crystal	case	theory	remark	ΔE vs. O(ads) [eV]
Si/Ti-terminated C54-TiSi2(131) slab with O in a subsurface interstitial position	axes a < b < c, the most weakly bound atom of an adsorbed layer of 9.5 O atoms/nm² (7 per cell), with the others left on the surface, most stable site 2.15 to 4.3 Å deep	RPBE on rescaled rev-vdW-DF2 geometries	the same calculation in rev-vdW-DF2 missed its lab check on pure metals	2.32
subsurface interstitial O under the Al/Ru-terminated RuAl(110) surface	the most weakly bound atom of an adsorbed layer of 5.3 O atoms/nm² (4 per cell), with the others left on the surface, most stable site up to 2.15 Å deep	RPBE on rescaled rev-vdW-DF2 geometries	the same calculation in rev-vdW-DF2 missed its lab check on pure metals	1.73
subsurface O_i in Cu(111)	5 O adatoms per cell (9.9 nm⁻²), the most weakly bound one moved to its preferred site between 2.15 and 4.3 Å deep while the rest remain adsorbed	rev-vdW-DF2	this method missed its lab check on pure metals; the layer reconstructs the surface, and other reconstructions may be lower; a whole plane shifted sideways, so it may depend on the slab's size; metastable, as a structure with a displaced host atom lies lower; reference state: metastable, as a structure with a displaced host atom lies over 1 eV lower	-0.54
interstitial O atom in the subsurface layers of the Ni/Si-terminated NiSi(010) slab	with b < a < c, 5.2 O/nm² adsorbed layer (3 per cell), its most weakly bound atom at the lowest-energy site 2.15–4.3 Å deep, the rest of the layer staying on the surface	rev-vdW-DF2	this method missed its lab check on pure metals; metastable, as a structure with a displaced host atom lies lower	3.07
subsurface interstitial O under the Mo/Si-terminated tetragonal MoSi2(110) surface	most favorable subsurface site in the top 2.15 Å for the most weakly adsorbed atom at a coverage of 9.3 O atoms per nm² (5 per supercell), the rest left on the surface	r2SCAN+rVV10 on rescaled rev-vdW-DF2 geometries	the same calculation in rev-vdW-DF2 missed its lab check on pure metals; metastable, as a structure with a displaced host atom lies lower	0.78
subsurface interstitial O under the Pt(111) surface	the most weakly bound atom of an adsorbed layer of 14.8 O atoms/nm² (7 per cell), with the others left on the surface, most stable site 2.15 to 4.3 Å deep	BEEF-vdW on rescaled rev-vdW-DF2 geometries	the same calculation in rev-vdW-DF2 missed its lab check on pure metals; metastable, as a structure with a displaced host atom lies lower; reference state: metastable, as a structure with a displaced host atom lies over 1 eV lower	0.15